## Al₂Ga₅P₄Sb₃ (space group #160), biaxially strained by -1.2% in the (101̄0) plane
r²SCAN results
volume: 23.6 Å³ per atom

## Ca₄Bi₂O (calcium bismuth oxide) (space group #139), biaxially strained by +1.5% in the (100) plane
PET-OMat-S (machine-learned potential) results
volume: 27.6 Å³ per atom